Calculated properties

CuAu-ordered copper indium sulfide (space group P4̄m2), Hg_In defect, 1 in every 8 substituted / HSE06 (remark: doubtful: it includes the strain energy of another functional's geometry) / substitution energy E_sub 2.0 eV
Co-Au-Sn compound Co₃AuSn₂ (space group P3̄m1) / PBEsol / wavenumber of the lowest-lying optical phonon at the Brillouin zone centre (negative if imaginary) 102.3 cm-1
Fe2C (space group Pbcm), (010) surface, 4.9 Å film / r2SCAN / net spin moment 1.4 μB/atom
ScInS2 (space group R-3m) / PET-OMAD-S (machine-learned potential) / E_f -1.4 eV per atom